| compound | system | theory | remark | result |
|---|---|---|---|---|
| hydrolytic cleavage of the silicon–oxygen bond of the SiO$_2$ model compound Si(OH)$_2$F-OSi(OH)$_3$ by H$_3$O⁺ in aqueous acid | 1 further explicit water, etchant at 1 mol/L, associative path | ωB97M-V/C-PCM//B3LYP-D4 | this method missed its lab check; with so few waters the barrier may be far off | effective activation Gibbs energy at 25 °C (maximum rise above the lowest preceding minimum, reactants included) 87.2 kJ mol⁻¹; per-bond log10 TST rate (rate in s⁻¹) for 1 M etchant at T = 25 °C -2.5 |
| rupture of the Si–Si bond in SiHF$_2$-SiH$_3$ (a cluster representing silicon) by hydrolysis in aqueous medium with H$_3$PO$_4$ as promoter | 3 extra explicit H2O, [etchant] = 1 M, associative pathway | PBE0-D3(BJ)/SMD//B3LYP-D4 | this method missed its lab check | effective activation Gibbs energy at 25 °C (maximum rise above the lowest preceding minimum, reactants included) 96.3 kJ mol⁻¹; per-bond log10 TST rate (rate in s⁻¹) for 1 M etchant at T = 25 °C -4.1 |
| aqueous Si(OH)$_3$-F + H2O reaction (Si-F cleavage) | 6 additional explicit water molecules, pure water, associative pathway, not the lowest one found | ωB97M-V/C-PCM//B3LYP-D4 | this method missed its lab check | effective activation Gibbs energy at 25 °C (maximum rise above the lowest preceding minimum, reactants included) 83.9 kJ mol⁻¹ |
| aqueous cleavage of the Si-Si bond of SiF-Si across the dimer of a nine-atom cage cut from Si(100) and capped with H (a cluster model of silicon) by water | associative route in pure H₂O, 3 explicit waters in addition to the reactants | ωB97M-V/SMD//B3LYP-D4 | this method missed its lab check | effective activation Gibbs energy at 25 °C (maximum rise above the lowest preceding minimum, reactants included) 76.6 kJ mol⁻¹; log10(k$_{Eyring}$/s⁻¹) per bond at 25 °C in pure water -0.6 |
| aqueous cleavage of the Si-O bond of Si(C(CH3)3)(OH)2-OSiH3 (a cluster model of a low-k film or a silane's monolayer) by water (helped by H3PO4) | 3 extra explicit H2O, [etchant] = 1 M, associative pathway | LC-ωPBE-D3(BJ)/SMD//B3LYP-D4 | this method missed its lab check | effective activation Gibbs energy at 25 °C (maximum rise above the lowest preceding minimum, reactants included) 116.4 kJ mol⁻¹; per-bond log10 TST rate (rate in s⁻¹) for 1 M etchant at T = 25 °C -7.6 |
| aqueous cleavage of the Si-N bond of the silicon oxynitride cluster model Si(OSiH$_3$)(NH$_2$)$_2$-NHSiH$_3$ by F⁻ with NH$_4$⁺ | associative route in 1 M pre-associated etchant with 3 extra explicit solvent waters | ωB97M-V/SMD//B3LYP-D4 | this method missed its lab check; probably overstates the barrier, as another protonated group would leave first; ωB97M-V's Si-N barriers are far below those from measured etch rates | Gibbs free energy of activation ΔG‡ at 25 °C for the greatest climb from the reactants or any previously reached minimum (whether or not on the path) 56.3 kJ mol⁻¹; log10 of the reaction rate per bond in 1/s from the Eyring equation at 25 °C with the preassociated etchant complex at 1 M 2.9 |
| the aqueous cleavage of the Si-Si bond of Si(SiH3)2(OH)-SiH3 (a cluster model of silicon) by OH⁻ | 2 further explicit waters, etchant at 1 mol/L, associative path | ωB97M-V/SMD//B3LYP-D4 | this method missed its lab check | effective activation Gibbs energy at 25 °C (maximum rise above the lowest preceding minimum, reactants included) 54.5 kJ mol⁻¹; per-bond log10 TST rate (rate in s⁻¹) for 1 M etchant at T = 25 °C 3.2; dilute-limit log k at 25 °C (k = second-order Eyring rate constant per bond in M⁻¹ s⁻¹) 8.4 |
| scission of the Sn-O linkage in Sn(CH$_3$)(OH)$_2$-OSn(OH)$_2$CH$_3$, a cluster model for a tin-oxo photoresist, by the HF$_2$⁻ anion in water | explicit solvation by 3 extra H2O, etchant conc. 1 M, alternate mechanism to the lowest found, via initial addition of the new ligand to the metal | PBE0-D3(BJ)/SMD//B3LYP-D4 | this method missed its lab check; the metal has fewer neighbors than in many solids, so may react far more easily than its film; the metal may hold too few waters; ωB97M-V's barriers on metals are below measured ones; forms with a further bridge, which can be much lower, were left out | effective activation Gibbs energy at 25 °C (maximum rise above the lowest preceding minimum, reactants included) 28.0 kJ mol⁻¹ |
| the aqueous oxidation of the Si-H bond of Si(OSiH3)(SiH3)2-H (a cluster model of silicon's native oxide) by H2O2 with F⁻ | 3 further explicit waters, etchant at 1 mol/L, its parts already together, multistep oxidation | PBE0-D3(BJ)/SMD//B3LYP-D4 | this method missed its lab check | effective activation Gibbs energy at 25 °C (maximum rise above the lowest preceding minimum, reactants included) 83.1 kJ mol⁻¹; log10 of the reaction rate per bond in 1/s from the Eyring equation at 25 °C with the preassociated etchant complex at 1 M -1.8 |
| splitting of the silicon–oxygen bond in Si(OH)$_3$-OH by the joint action of H$_3$PO$_4$ and the H$_3$O⁺ cation in water | associative mechanism, not the lowest pathway located, 3 additional explicit waters, preformed etchant complex at 1 mol/L | LC-ωPBE-D3(BJ)/SMD//B3LYP-D4 | this method missed its lab check | effective activation Gibbs energy at 25 °C (maximum rise above the lowest preceding minimum, reactants included) 67.1 kJ mol⁻¹ |
| cleavage of SiH(NH$_2$)$_2$-H at its Si-H bond by the OH⁻ anion in water, a cluster model of hydrogen-rich nitride or polysilazane | with 3 extra explicit water molecules and 1 M etchant, via an associative route other than the lowest route identified | ωB97M-V/SMD//B3LYP-D4 | this method missed its lab check | effective activation Gibbs energy at 25 °C (maximum rise above the lowest preceding minimum, reactants included) 65.1 kJ mol⁻¹ |
| the aqueous cleavage of the Si-N bond of Si(OSiH3)2(NH2)-NHSiH3 (a cluster model of silicon oxynitride) by HF with HCl | 3 further explicit waters, etchant at 1 mol/L, its parts already together, an alternative to the lowest path found, associative path | LC-ωPBE-D3(BJ)/SMD//B3LYP-D4 | this method missed its lab check; ωB97M-V's Si-N barriers are far below those from measured etch rates | effective activation Gibbs energy at 25 °C (maximum rise above the lowest preceding minimum, reactants included) 55.2 kJ mol⁻¹ |